At the r2SCAN with HSE06 band edges level, an interstitial copper atom (Cuᵢ) in yttrium carbodiimide (Y₂(CN₂)₃) (C2/m, no. 12) (growth conditions most conducive to defect formation) shows an E_form at the VBM (q = +3) of -0.13 eV.